First-principles data

We ran optB88-vdW on STaTe$_{3}$Zr (P3m1) (under biaxial strain of +1.5% in the (0001) plane) and found that its V/N is 27.4 Å³/atom.

We ran PBEsol on Hf3Ti3Ir2 (R32) and found that its V/N is 17.0 Å³/atom.